- 5-layer stack of BN in Ab Ca Bc Cb Bc stacking, stacking notation starts at the bottom, capitals mark anions: rev-vdW-DF2 with spin-orbit coupling (remark: not checked against measurements) valence band maximum relative to the vacuum above (at 0.93 of the way from Γ to K) -6.036 eV, share of the valence band maximum on layer 1 from the bottom 0.00 %, share of the valence band maximum on layer 2 from the bottom 1 %, share of the valence band maximum on layer 3 from the bottom 19 %, share of the valence band maximum on layer 4 from the bottom 44 %, share of the valence band maximum on layer 5 from the bottom 36 %
- 2L WSe2 (3R, AbA/BcB), layers pressed together at 0.5 GPa, registry given from bottom to top, anions as capital letters: DFT (LDA) (remark: not checked against measurements) valence band maximum relative to the vacuum above -5.206 eV, conduction band minimum relative to the vacuum above -3.960 eV
- CuInP2S6 monolayer (CuInP2S6-type), biaxial strain: -1%, relaxed, initial structure: polar, dipole: up: DFT-PBEsol (remark: not checked against measurements) valence band maximum relative to the vacuum above -5.744 eV, conduction band minimum relative to the vacuum above -3.969 eV
- MoSe2/WSe2/MoSe2 trilayer with a 3R-type lower interface and a 2H-type upper interface (AbA BcB CbC), bottom-up stacking notation, uppercase anions, strained into a commensurate 1×1 cell: r2SCAN+rVV10 (remark: not checked against measurements) valence band maximum relative to the vacuum above (at Γ) -5.205 eV, share of the valence band maximum on layer 1 from the bottom 16 %, share of the valence band maximum on layer 2 from the bottom 66 %, share of the valence band maximum on layer 3 from the bottom 18 %, conduction band minimum relative to the vacuum above (at K) -4.048 eV, share of the conduction band minimum on layer 1 from the bottom 100 %
- van der Waals stack of 5 WS2 monolayers arranged as AbA CaC AbA CaC AbA, stacking notation starts at the bottom, capitals mark anions: DFT (LDA) (remark: not checked against measurements) valence band maximum relative to the vacuum above -5.315 eV, conduction band minimum relative to the vacuum above -4.351 eV
- AbbA BccB stacking configuration of a parallel InSe bilayer, layers pressed together at 0.5 GPa, registry given from bottom to top, anions as capital letters: DFT (LDA) (remark: not checked against measurements) valence band maximum relative to the vacuum above -5.763 eV, conduction band minimum relative to the vacuum above -4.730 eV
- antiparallel-stacked heterobilayer of HfSe2 atop GaSe with the stacking sequence AbbA CbA, bottom-up stacking notation, uppercase anions, strained into a commensurate 1×1 cell: HSE06 on r2SCAN+rVV10 geometries (remark: not checked against measurements) valence band maximum relative to the vacuum above (at Γ) -6.114 eV, share of the valence band maximum on layer 1 from the bottom 0.00 %, share of the valence band maximum on layer 2 from the bottom 100 %, conduction band minimum relative to the vacuum above (at M) -4.831 eV, share of the conduction band minimum on layer 1 from the bottom 1 %, share of the conduction band minimum on layer 2 from the bottom 99 %
- antiparallel bilayer of GaSe-type AlTe on InSe in AbbA BaaB stacking, bottom-up stacking notation, uppercase anions, strained into a commensurate 1×1 cell: rev-vdW-DF2 (remark: not checked against measurements) valence band maximum relative to the vacuum above -5.418 eV, conduction band minimum relative to the vacuum above -4.439 eV
- bilayer of MoSSe (S-Mo-Se from the bottom) in AbA BcB stacking, stacking notation starts at the bottom, capitals mark anions: r2SCAN+rVV10 (remark: not checked against measurements) valence band maximum relative to the vacuum above (at Γ) -4.740 eV, share of the valence band maximum on layer 1 from the bottom 79 %, share of the valence band maximum on layer 2 from the bottom 21 %, conduction band minimum relative to the vacuum above (at K) -3.835 eV, share of the conduction band minimum on layer 1 from the bottom 0.00 %, share of the conduction band minimum on layer 2 from the bottom 100 %
- bilayer α-In2Se3 with AcBbA BcCaB stacking (tetrahedral sides facing each other), layers pressed together at 4 GPa, registry given from bottom to top, anions as capital letters: r2SCAN+rVV10 (remark: not checked against measurements; a layer's own planes slip at some shifts, so it may keep its form only by symmetry) valence band maximum relative to the vacuum above (at 0.30 of the way from Γ to M) -6.783 eV, share of the valence band maximum on layer 1 from the bottom 18 %, share of the valence band maximum on layer 2 from the bottom 82 %, conduction band minimum relative to the vacuum above (at Γ) -5.824 eV, share of the conduction band minimum on layer 1 from the bottom 46 %, share of the conduction band minimum on layer 2 from the bottom 55 %
- a bilayer of GaSe-type Ga2SSe (Se-Ga-Ga-S from the bottom) on H-MoTe2 in AbA BaaB stacking, sites lettered from the bottom, anions in capitals, strained to a common lattice: rev-vdW-DF2 (remark: not checked against measurements) valence band maximum relative to the vacuum above -5.420 eV, conduction band minimum relative to the vacuum above -4.440 eV
- 3-layer stack of GaS in AbbA CaaC AbbA stacking, stacking notation starts at the bottom, capitals mark anions: rev-vdW-DF2 with spin-orbit coupling (remark: not checked against measurements) valence band maximum relative to the vacuum above (at 0.13 of the way from Γ to K) -6.000 eV, share of the valence band maximum on layer 1 from the bottom 25 %, share of the valence band maximum on layer 2 from the bottom 51 %, share of the valence band maximum on layer 3 from the bottom 25 %, conduction band minimum relative to the vacuum above (at Γ) -4.150 eV, share of the conduction band minimum on layer 1 from the bottom 30 %
- bilayer of WSSe (S-W-Se from the bottom) on MoSSe (S-Mo-Se from the bottom) in AbA BaB stacking, bottom-up stacking notation, uppercase anions, strained into a commensurate 1×1 cell: HSE06 on r2SCAN+rVV10 geometries (remark: not checked against measurements) valence band maximum relative to the vacuum above (at Γ) -4.838 eV, share of the valence band maximum on layer 1 from the bottom 77 %, share of the valence band maximum on layer 2 from the bottom 23 %, conduction band minimum relative to the vacuum above (at K) -3.258 eV, share of the conduction band minimum on layer 1 from the bottom 0.00 %, share of the conduction band minimum on layer 2 from the bottom 100 %
- 6-monolayer-thick MoSe2 film with AbA/BcB/CaC/AbA/BcB/CaC stacking order, stacking notation starts at the bottom, capitals mark anions: rev-vdW-DF2 (remark: not checked against measurements) valence band maximum relative to the vacuum above -5.304 eV, conduction band minimum relative to the vacuum above -4.496 eV
- 3-layer stack of GaSe in AbbA CaaC AbbA stacking, stacking notation starts at the bottom, capitals mark anions: DFT (LDA) (remark: not checked against measurements) valence band maximum relative to the vacuum above -5.433 eV, conduction band minimum relative to the vacuum above -4.106 eV
- a parallel bilayer of ZrS2 on GaSe in AbbA BcA stacking, sites lettered from the bottom, anions in capitals, strained to a common lattice: optB86b-vdW (remark: not checked against measurements) valence band maximum relative to the vacuum above -6.017 eV, conduction band minimum relative to the vacuum above -5.393 eV